We ran GAM on TaTiC [P31m] and found that its electronic DOS in a window of about ±0.2 eV centered on the Fermi energy is 0.715 states/eV per atom.

When RbScMnCl6 [P312] is calculated with HSE06, the mean atomic volume is 30.8 Å³ per atom.

We ran r2SCAN on V4Cr2N3 [C2] and found that its formation enthalpy is -0.81 eV atom⁻¹.

We ran PBEsol on TlBiF6 [R-3m] and found that its mean atomic volume is 17.5 Å³ per atom.

When Co2AlSi [P4/mmm] is calculated with PBEsol, the net magnetic moment μ is 0.27 Bohr magnetons per atom.

When YAu2Zn3 [P6/mmm] is calculated with r2SCAN+rVV10, the mean atomic volume is 17.6 Å³ per atom.

We ran evGW0@PBEsol on Ba4BiTaO8 [Cmmm] and found that its computed band-gap energy is 2.93 eV.

When Ti6AlSn [P4/mmm] is calculated with optB88-vdW, the mean atomic volume is 17.1 Å³ per atom.

When Sr3Ti2ZrO9 [P-3m1] (+2.4% biaxial strain in the (0001) plane, other dimensions held) is calculated with GW (G₀W₀@HSE06), the computed band-gap energy is 3.96 eV.

We ran HSEsol on WTi3Si4 [Pmm2] and found that its computed band-gap energy is 0.00 eV.

We ran LDA on Sn4ZnTe5 [I4] and found that its electronic DOS in a window of about ±0.2 eV centered on the Fermi energy is 0.149 states/eV per atom.

We ran r2SCAN on HfNb2Si2C5 [P3m1] and found that its formation enthalpy is -0.12 eV atom⁻¹.

When AlInSi2O7 [C2] is calculated with HSE06, the computed minimum direct band gap is 5.496 eV.

We ran HSE06 on Zr3Te2Se [R32] and found that its mean atomic volume is 22.4 Å³ per atom.

When TiTaCr4 [F-43m] (-1% biaxial strain in the (110) plane) is calculated with MACE-MPA-0 (machine-learned potential), the frequency of the lowest Γ-point optical mode (negative values denote imaginary frequencies) is 122.9 1/cm.

We ran LDA on InSiTe3 [P-31m] and found that its frequency of the lowest Γ-point optical mode (negative values denote imaginary frequencies) is 27.31 1/cm.